First-principles data

Compound, Case, Method, Remark, Substrate work function before coating [eV]
bare (111)-oriented iridium surface, "ordered monolayer of the alkyne C20H38 (R-C≡CH → RCC* + ½ H2, R = octadecyl), molecules packed at 4.49 per nm², 2 to a cell", BEEF-vdW on rev-vdW-DF2 geometries, not checked against measurements, 5.72